| crystal | symmetry | system | functional | remark | result | measured |
|---|---|---|---|---|---|---|
| Zr4C2PSe | P-6m2 | lattice parameters set to Ti4C2PSe values | r2SCAN | - | calculated band gap 0.00 eV | - |
| indium ruthenium oxide (InRuO3) | Pnma | lattice parameters set to YRuO3 values | PBEsol | - | density of states within about 0.4 eV of the Fermi energy 0.585 states/eV per atom; spin polarization near the Fermi level -34.13 %; maximum spin magnetic moment on a single atom 0.778 Bohr magnetons | - |
| manganese iron germanide (MnFeGe) | Pmmn | 2 GPa | r2SCAN | - | magnetic moment 1.81 μB/atom | - |
| cubic BaTiO3 | - | - | r2SCAN | - | lowest zone-center optical phonon frequency (negative if imaginary) -225.5 1/cm; orientationally averaged electronic relative permittivity εr,∞ 6.043; directionally averaged long-wavelength refractive index 2.458; optical anisotropy Δn (ne − no) 0.000 | refractive index = 2.4 (cubic, single crystal, approximate, above Curie point, interferometry); BaTiO3 (P4mm): electronic permittivity = 5.8 (from n squared), size of the birefringence = 0.097 (single crystal, at 450 nm) |
| Co3PtCu2 intermetallic | Amm2 | - | PBEsol | - | density 11.87 g/cc; mean nearest-neighbour (NN) spacing 2.453 angstrom; cell parameter a 3.603 angstrom; b 3.598 angstrom; c 10.77 angstrom; average distance from the Pt site to its 12 nearest neighbors 2.584 angstrom | - |
| ZrGe | Pnma | - | SOGGA | - | atomic volume 18.2 Å³/atom | - |
| Mn14CrCo intermetallic | P4/mmm | 8 GPa | r2SCAN | - | relative change in volume ΔV/V0 -2.467 % | - |
| Pb3MgS4 | P4/mmm | - | PET-MAD-S 1.6 (machine-learned potential) | - | formation enthalpy -0.88 eV atom⁻¹ | - |
| Pt5FeZn4 intermetallic | P4/mmm | - | PET-OMat-S (machine-learned potential) | - | VRH shear modulus G 65.90 GPa; Young's modulus (Voigt–Reuss–Hill average) 175.8 GPa; C11 285.1 GPa; C12 102.3 GPa; C13 148.6 GPa; C33 221.0 GPa | - |
| Ba2ZrTiN4 | P4mm | - | PBEsol | - | atomic volume 16.7 Å³/atom | - |
| Sr2UCu2S5 | C2/m | +3% uniaxial strain along [001] | PBEsol | - | maximum spin magnetic moment on a single atom 1.736 Bohr magnetons; strain energy per atom 4.808 meV per atom; stress along the uniaxial loading direction (positive for tension) 2.470 GPa | - |
| IrRh3Pt12 intermetallic | Imm2 | - | LDA | doubtful: it includes the strain energy of another functional's geometry | formation enthalpy 0.36 eV atom⁻¹ | - |
| bcc W | - | -1.5% [110] uniaxial strain, lateral dimensions fixed | GFN1-xTB (tight binding) | - | strain energy per atom 5.870 meV per atom; stress along the uniaxial loading direction (positive for tension) -7.806 GPa | - |
| Fe2MnNi4 intermetallic | Imm2 | - | HSE06 | - | magnetic moment 1.82 μB/atom | - |
| ZrCoZn5 intermetallic | P4/mmm | ε_biax = -0.8% in the (001) plane | MACE-MPA-0 (machine-learned potential) | - | strain energy per atom 0.665 meV per atom; average of the two in-plane principal stresses (tension taken as positive) -0.831 GPa | - |
| zirconium sulfide (ZrS3) | Cmcm | under uniaxial strain of +0.5% in the [001] direction | r²SCAN+D3(BJ) | - | atomic volume 21.2 Å³/atom | - |
| rubidium indium bismuth chloride (Rb2InBiCl6) | Fm-3m | - | PET-OMat-S (machine-learned potential) | - | formation enthalpy -1.53 eV atom⁻¹ | - |
| In5P3As2 | C2 | - | r²SCAN+D3(BJ) | doubtful: it includes the strain energy of another functional's geometry | formation enthalpy -0.37 eV atom⁻¹ | - |
| CoFe7 intermetallic | Fm-3m | - | HSE06 | doubtful | lowest zone-center optical phonon frequency (negative if imaginary) 64.49 1/cm | - |
| Ca2GeF8 | C2/m | - | G0W0+BSE | - | binding energy Eb of the lowest-energy direct exciton 2.088 eV; E_opt (first bright exciton) 8.028 eV; index of refraction n at a wavelength of 589 nm accounting for electron-hole attraction 1.481 | - |
| palladium platinum copper oxide (PdPtCu2O4) | P2/m | under uniaxial strain of -1% in the [001] direction | optB88-vdW | - | density of states within about 0.2 eV of the Fermi energy 0.726 states/eV per atom | - |
| Cd5SSeTe3 | Cm | - | Stillinger-Weber (force field) | - | lowest zone-center optical phonon frequency (negative if imaginary) 50.09 1/cm | - |
| Ge2S3H2 | R-3 | ε_biax = -1.5% in the (0001) plane | MN12-SX | - | calculated minimum direct band gap 3.273 eV | - |
| MnAu8Cu2 | C2/m | - | PBEsol | - | magnetic moment 0.37 μB/atom | - |